## Rh4AuCd3 (#123), in the Rh4AuIn3 lattice
BEEF-vdW results
DOS within ~0.2 eV of EF: 1.350 states/eV per atom

## Mo3Pd2 (#139)
HSE06 results
DOS within ~0.2 eV of EF: 0.701 states/eV per atom

## La2FeIr4Ge3 (#115)
PBEsol results
remark: not the ground state
DOS within ~0.2 eV of EF: 0.603 states/eV per atom
spin polarization near the Fermi level: -17.04 %
G_VRH: 58.91 GPa
Hill-averaged Young's modulus: 158.0 GPa
single-crystal elastic constant C11: 239.2 GPa
single-crystal elastic constant C12: 121.8 GPa

## A15 V3Ir (Pm-3n), +3% shear strain between [110] and [001]
PBEsol results
remark: doubtful
DOS within ~0.2 eV of EF: 0.725 states/eV per atom

## Pd3Cu2AgIn2 (R3m), on the lattice of Pd3Au2AgIn2
HISS results
DOS within ~0.2 eV of EF: 0.300 states/eV per atom

## NbIrSi (#189)
WC results
DOS within ~0.2 eV of EF: 0.811 states/eV per atom

## Li3Ge (#225)
WC results
DOS within ~0.2 eV of EF: 0.334 states/eV per atom
average vF: 7.519 10⁵ m/s

## MnPtCu2 (#123), 7.5 GPa
HISS results
DOS within ~0.2 eV of EF: 0.145 states/eV per atom
spin polarization near the Fermi level: -4.80 %
largest on-site spin moment: 4.382 μ_B

## FeB-type manganese monoboride, -1.5% uniaxial deformation along [010]
PBEsol results
DOS within ~0.2 eV of EF: 0.622 states/eV per atom
spin polarization near the Fermi level: 34.00 %
largest on-site spin moment: 1.822 μ_B
strain energy: 2.618 meV atom⁻¹
uniaxial stress (tension positive): -6.736 GPa

## Mg3LiAg2 (#123)
LDA results
DOS within ~0.2 eV of EF: 0.324 states/eV per atom

## Fe2Pt3Ni2 (#107)
PBEsol results
DOS within ~0.2 eV of EF: 1.079 states/eV per atom
spin polarization near the Fermi level: -47.30 %
largest on-site spin moment: 2.915 μ_B

## PtNi3 (#139)
r2SCAN results
DOS within ~0.2 eV of EF: 1.193 states/eV per atom
spin polarization near the Fermi level: -77.57 %
G_VRH: 93.95 GPa
Hill-averaged Young's modulus: 247.6 GPa
single-crystal elastic constant C11: 316.3 GPa
single-crystal elastic constant C12: 181.0 GPa

## CrNi3 (Pmmm)
TASK results
DOS within ~0.2 eV of EF: 1.287 states/eV per atom
average vF: 1.903 10⁵ m/s
spin polarization near the Fermi level: 12.42 %
largest on-site spin moment: 2.770 μ_B

## Y4Al5Zn (#38), -0.5% uniaxial deformation along [100]
r2SCAN+SOC results
DOS within ~0.2 eV of EF: 0.716 states/eV per atom

## TaTi2C (Cmmm)
sX-LDA results
DOS within ~0.2 eV of EF: 0.582 states/eV per atom
average vF: 3.581 10⁵ m/s

## Nb6MoRu (#139)
M11-L results
DOS within ~0.2 eV of EF: 0.670 states/eV per atom